Simulation summary

1. AuPO4 (gold(III) phosphate) (C2/c): PET-OMAD-S (machine-learned potential) (remark: doubtful: it relaxed to a cell whose proportions differ from the given one's by over 8%) bulk modulus B0 28 GPa
2. Mg5InZn (P4/mmm): r2SCAN ρ_calc 3.237 g/cm^3, average nearest-neighbor distance ⟨dNN⟩ 2.870 Å, lattice parameter a 4.548 Å, unit-cell edge length c 7.484 Å, mean distance d_avg of the 8 nearest atoms from the Zn site 2.758 Å
3. Ta3Pd (Cmmm): HSE06 bulk modulus B0 209 GPa
4. Sr2Cu2SSeF2 (P4mm): EV93 (remark: doubtful) direction-averaged hole mass mh (harmonic mean) 0.979 m₀
5. Lu3CuO6 (P-1), +3% uniaxial strain along [100]: HSE06 computed band gap 2.03 eV
6. ScZrRuFe (F-43m), -0.75% (001) biaxial strain: r2SCAN electronic density of states near the Fermi level (within about 0.2 eV) 0.515 states/eV per atom, avg. Fermi velocity vF 5.420 10⁵ m/s, strain energy 1.958 meV/atom, direction-averaged in-plane stress σip (positive for tension) -2.665 GPa
7. RuCu (Amm2): optPBE-vdW electronic density of states near the Fermi level (within about 0.2 eV) 1.017 states/eV per atom
8. InAgCu2Sn8 (I4/mmm): PBEsol electronic density of states near the Fermi level (within about 0.4 eV) 0.425 states/eV per atom, C11 88.83 GPa, C12 43.07 GPa, C13 54.64 GPa, C33 74.69 GPa, C44 -4.43 GPa
9. YLuVAsO8 (I-4m2): LDA+U polycrystalline shear modulus in the Voigt-Reuss-Hill approximation 59.58 GPa, Hill Young's modulus EH 158.5 GPa, C11 280.2 GPa, C12 54.81 GPa, C13 100.7 GPa, C33 346.6 GPa
10. Ca2MgPAs (Cmc2_1): r2SCAN+D4 direction-averaged hole mass mh (harmonic mean) 1.258 m₀
11. InGa2NSb2 (Cm): r2SCAN-L V/N 23.6 Å^3/atom
12. SnGeSi8 (Cm): N12 V/N 20.8 Å^3/atom
13. Li2SnPbBr6 (Pm): PBEsol formation energy per atom -1.23 eV per atom
14. RbBa2TaO5 (Immm): PBEsol bulk modulus B0 90 GPa
15. LuMnNO (P4/mmm): HSE06 (remark: not the ground state) V/N 12.4 Å^3/atom
16. ZrNiGe (P63mc): HSE06 computed band gap 0.00 eV